Compound, System, Functional, Remark, Result
OH-terminated anatase TiO2(001) (4.7 terminal OH nm⁻²), "surface Ti atom (bonded to 6 O; 1.4 Å below the adsorbate-free surface's top heavy atom; one of 2 alike) beside intact adsorbed HfF4, adsorbed at a surface density of 0.78 × 10¹⁴ per cm²", HSE06 ΔSCF on r2SCAN+rVV10 geometries, "its lab check passed, but had no case like this; the real surface's full reconstruction is left out; less sure for a transition metal in a compound", Ti 2p3/2 BE shift from the substrate signal -0.14 eV
the reaction HN(CH3)2* → N(CH3)2* + H* on Sc/Si-terminated ScSi(010) (axes c < a < b), -, rev-vdW-DF2, not checked against measurements, "surface reaction energy ΔE, each adsorbate in its own cell -0.37 eV"